Computed values

crystal & system & method & remark & result \\
\hline
protolytic elimination of HCl from NbCl5 + CH3OH to form Nb(CH3O)Cl4 in the gas phase & - & ωB97M-V//ωB97X-D3(BJ) & this method missed its lab check on transition metals' reaction enthalpies & enthalpy change from reactants to products at 298 K -43.2 kJ/mol; reaction free energy ΔG at 100 °C and 1 bar -41.0 kJ/mol; reaction free energy ΔG at 200 °C and 1 bar -40.1 kJ/mol; reaction free energy ΔG at 300 °C and 1 bar -39.3 kJ/mol; reaction free energy ΔG at 400 °C and 1 bar -38.6 kJ/mol \\
the gas-phase reaction GaMe2(iBu) → GaHMe2 + Me2C=CH2 & - & ωB97M(2)//PBE0-D3(BJ) & not checked against measurements & reaction enthalpy change, ΔH_rxn (298 K) 96.7 kJ/mol \\
the gas-phase reaction NiF2 + H2 → NiHF + HF & - & PBE0-D3(BJ) & not checked against measurements & reaction enthalpy change, ΔH_rxn (298 K) 82.1 kJ/mol; reaction entropy ΔSr (298 K, 1 bar) 36 J/(mol K) \\
the gas-phase reaction BH2(NHMe) → BH + MeNH2 & - & PBE0-D3(BJ) & not checked against measurements & reaction enthalpy change, ΔH_rxn (298 K) 527.2 kJ/mol; reaction entropy ΔSr (298 K, 1 bar) 144 J/(mol K) \\
formation of Pt(NH2)2Cl2(CO) from PtCl2(CO) and N2H4 by gas-phase oxidative addition & - & ωB97M-V//ωB97X-D3(BJ) & this method missed its lab check on transition metals' reaction enthalpies & enthalpy change from reactants to products at 298 K -25.2 kJ/mol; reaction free energy ΔG at 100 °C and 1 bar 36.2 kJ/mol; reaction free energy ΔG at 200 °C and 1 bar 52.3 kJ/mol; reaction free energy ΔG at 300 °C and 1 bar 68.1 kJ/mol; reaction free energy ΔG at 400 °C and 1 bar 83.5 kJ/mol \\
metathesis reaction Ga(C2H5)3 + SiH2Cl2 → Ga(C2H5)2Cl + SiH2ClCH2CH3 in the gas phase & - & CCSD(T)//ωB97X-D3(BJ) & not checked against measurements & enthalpy change from reactants to products at 298 K -67.1 kJ/mol \\
gas-phase reaction Ti(NEt2)4 + H2S → Ti(NEt2)3(SH) + HNEt2 & - & PBE0-D3(BJ) & not checked against measurements & reaction enthalpy change, ΔH_rxn (298 K) -52.9 kJ/mol; reaction entropy ΔSr (298 K, 1 bar) 39 J/(mol K) \\
metathesis reaction Zn(C2H5)2 + Al(CH3)3 → Zn(C2H5)(CH3) + Al(C2H5)(CH3)2 in the gas phase & - & PW6B95-D3(BJ)//ωB97X-D3(BJ) & not checked against measurements & enthalpy change from reactants to products at 298 K -2.8 kJ/mol \\
gas-phase protolysis Ni(tmeda)Cl2 + HI → Ni(tmeda)ClI + HCl & tmeda: tetramethylethylenediamine & PBE0-D3(BJ)//ωB97X-D3(BJ) & the same calculation in ωB97M-V missed its lab check on transition metals' reaction enthalpies & enthalpy change from reactants to products at 298 K -19.7 kJ/mol \\
the gas-phase reaction SiH3OCH3 → SiHOCH3 + H2 & - & CCSD(T)//PBE0-D3(BJ) & not checked against measurements & molar enthalpy of reaction at 298 K 178.6 kJ/mol \\
metathesis reaction AlF3 + SiH2Cl2 → AlHF2 + SiHCl2F in the gas phase & - & ωB97M-V//ωB97X-D3(BJ) & not checked against measurements & enthalpy change from reactants to products at 298 K 17.6 kJ/mol; reaction free energy ΔG at 100 °C and 1 bar 13.3 kJ/mol; reaction free energy ΔG at 200 °C and 1 bar 12.1 kJ/mol; reaction free energy ΔG at 300 °C and 1 bar 10.8 kJ/mol; reaction free energy ΔG at 400 °C and 1 bar 9.5 kJ/mol \\
the gas-phase abstraction TaCl5 + CH3 → TaCl4 + CH3Cl & - & PW6B95-D3(BJ)//ωB97X-D3(BJ) & the same calculation in ωB97M-V missed its lab check on transition metals' reaction enthalpies; strong spin-orbit coupling is left out & enthalpy change from reactants to products at 298 K -0.6 kJ/mol \\
the gas-phase reaction Mo(MeCp)(CO)(NO) + Si(OH)2(OSiH3)2 → MoH(OSi(OH)(OSiH3)2)(MeCp)(CO)(NO) & second reactant: a molecular model of a geminal silanol; surface modeled: silica & PW6B95-D3(BJ)//ωB97X-D3(BJ) & not checked against measurements & enthalpy change from reactants to products at 298 K -125.3 kJ/mol \\
SiBr3 + SiBrCl3 abstraction channel of the gas-phase SiBr4 + SiCl3 reaction & - & PBE0-D3(BJ)//ωB97X-D3(BJ) & - & enthalpy change from reactants to products at 298 K -15.2 kJ/mol \\
gas-phase reaction Nb(CH3)3Cl2 → Nb(CH3)Cl2 + C2H6 & - & CCSD(T)//PBE0-D3(BJ) & not checked against measurements & molar enthalpy of reaction at 298 K 82.7 kJ/mol \\
gas-phase reaction Zn(NEtMe)2 + NH3 → Zn(NH2)(NEtMe) + HNEtMe & - & PBE0-D3(BJ) & not checked against measurements & reaction enthalpy change, ΔH_rxn (298 K) -2.1 kJ/mol; reaction entropy ΔSr (298 K, 1 bar) 32 J/(mol K) \\
the gas-phase reaction La(dmap)3 + H2O → La(OH)(dmap)2 + Hdmap & dmap: 1-dimethylamino-2-propoxo & ωB97M(2)//PBE0-D3(BJ) & not checked against measurements & reaction enthalpy change, ΔH_rxn (298 K) 50.1 kJ/mol \\
gas-phase reaction Zr(NMe2)4 + HF → ZrF(NMe2)3 + HNMe2 & - & PBE0-D3(BJ) & not checked against measurements & reaction enthalpy change, ΔH_rxn (298 K) -116.3 kJ/mol; reaction entropy ΔSr (298 K, 1 bar) 26 J/(mol K) \\
gas-phase reaction CH3CH(OH)CH2NCH2 → CH2CHCH2NCH2 + H2O & - & rev-vdW-DF2//PBE0-D3(BJ) & not checked against measurements & molar enthalpy of reaction at 298 K 70.0 kJ/mol \\
the gas-phase ligand exchange Rh(CH2CHCH2)3 + SiH2I2 → Rh(CH2CHCH2)2I + SiH2ICH2CHCH2 & - & r2SCAN-D4//ωB97X-D3(BJ) & not checked against measurements & enthalpy change from reactants to products at 298 K -6.6 kJ/mol \\
gas-phase reaction W(NtBu)2(OiPr)2 → W(NtBu)2(OH)(OiPr) + propene & - & ωB97M-V//PBE0-D3(BJ) & not checked against measurements & reaction enthalpy change, ΔH_rxn (298 K) 72.0 kJ/mol; reaction Gibbs energy, ΔrG, at T = 298 K and p = 1 bar 16 kJ/mol; reaction Gibbs energy, ΔrG, at T = 500 K and p = 1 bar -26 kJ/mol; reaction Gibbs energy, ΔrG, at T = 700 K and p = 1 bar -67 kJ/mol \\
the gas-phase reaction Sn(tBu)(NMe2)3 + HF → Sn(tBu)F(NMe2)2 + HNMe2 & - & r2SCAN-D4//PBE0-D3(BJ) & not checked against measurements & reaction enthalpy change, ΔH_rxn (298 K) -83.4 kJ/mol \\
gas-phase reaction C6H6 → cyclo[CCHCHCHCHCH] + H & - & CCSD(T)//PBE0-D3(BJ) & - & molar enthalpy of reaction at 298 K 470.5 kJ/mol \\
the gas-phase reaction TeH(NEt2) → Te + HNEt2 & - & PBE0-D3(BJ) & not checked against measurements; spin-orbit coupling is treated only roughly & reaction enthalpy change, ΔH_rxn (298 K) 54.6 kJ/mol; reaction entropy ΔSr (298 K, 1 bar) 124 J/(mol K) \\
gas-phase reaction Al(iPr-amd)Cl2 → Al(iPr-amd)Cl + Cl & iPr-amd: N,N'-diisopropylacetamidinate & optB88-vdW//PBE0-D3(BJ) & not checked against measurements & molar enthalpy of reaction at 298 K 500.0 kJ/mol \\
the gas-phase reaction MoO2(iPr-amd)2 + H2 → MoO2H(iPr-amd) + HiPr-amd & iPr-amd: N,N'-diisopropylacetamidinato & ωB97M-V//PBE0-D3(BJ) & not checked against measurements & reaction enthalpy change, ΔH_rxn (298 K) 69.9 kJ/mol; reaction Gibbs energy, ΔrG, at T = 298 K and p = 1 bar 36 kJ/mol; reaction Gibbs energy, ΔrG, at T = 500 K and p = 1 bar 13 kJ/mol; reaction Gibbs energy, ΔrG, at T = 700 K and p = 1 bar -8 kJ/mol \\
the gas-phase abstraction ZrF4 + SiH3 → ZrF3 + SiH3F & - & PW6B95-D3(BJ)//ωB97X-D3(BJ) & the same calculation in ωB97M-V missed its lab check on transition metals' reaction enthalpies & enthalpy change from reactants to products at 298 K 22.3 kJ/mol \\
gas-phase reaction AsH2(NEtMe) → AsH + HNEtMe & - & ωB97M-V//PBE0-D3(BJ) & not checked against measurements & reaction enthalpy change, ΔH_rxn (298 K) 119.3 kJ/mol; reaction Gibbs energy, ΔrG, at T = 298 K and p = 1 bar 73 kJ/mol; reaction Gibbs energy, ΔrG, at T = 500 K and p = 1 bar 41 kJ/mol; reaction Gibbs energy, ΔrG, at T = 700 K and p = 1 bar 10 kJ/mol \\
the gas-phase reaction Co(iPr-dad)2 → Co(CH3CH(CH3)NCHCHNH)(iPr-dad) + CH3CHCH2 & iPr-dad: 1,4-diisopropyl-1,4-diazabutadiene & ωB97M(2)//PBE0-D3(BJ) & not checked against measurements & molar enthalpy of reaction at 298 K 90.6 kJ/mol \\
metathesis reaction CuCl + SiH(CH3)3 → CuH + SiCl(CH3)3 in the gas phase & - & PBE0-D3(BJ)//ωB97X-D3(BJ) & not checked against measurements & enthalpy change from reactants to products at 298 K 2.9 kJ/mol \\
gas-phase reaction SiH3(NsBu2) → SiH(NsBu2) + H2 & - & PBE0-D3(BJ) & - & reaction enthalpy change, ΔH_rxn (298 K) 154.5 kJ/mol; reaction entropy ΔSr (298 K, 1 bar) 111 J/(mol K) \\
the gas-phase reaction Nb(NMe2)5 → NbH(NMe2)4 + MeN=CH2 & - & PBE0-D3(BJ) & not checked against measurements & reaction enthalpy change, ΔH_rxn (298 K) 159.1 kJ/mol; reaction entropy ΔSr (298 K, 1 bar) 208 J/(mol K) \\